{"formula": "water attack on cluster-modeled SiO2 (SiF3-OSi(OH)3) with Si-O bond rupture in aqueous solution", "case": "associative mechanism, in pure water, 4 extra water molecules treated explicitly", "xc": "PBE0-D3(BJ)/SMD//B3LYP-D4", "remark": "this method missed its lab check", "free energy of activation ΔG_act (25 °C, max. rise from reactants or any prior minimum) [kJ mol⁻¹]": 39.7, "log10 of the per-bond transition state theory rate in s⁻¹ at 25 °C in pure H2O": 5.8}